mBJ predicts that KNaH2Se2 (Pm) has a directional harmonic mean hole mass ⟨1/m_h*⟩⁻¹ of 1.208 m0.
DFT (PBEsol) predicts that the (11-20) surface of Li2TaSbO6 (R-3) (7.8 Å film) has an E_vac − E_VBM of 7.18 eV.